DFT results

Task: estimate the DFT-r2SCAN result for hexagonal BaCo2Al9 in P6/mmm.
Answer: ρλ figure of merit along the worst transport axis 46.5 ×10⁻¹⁶ Ω m²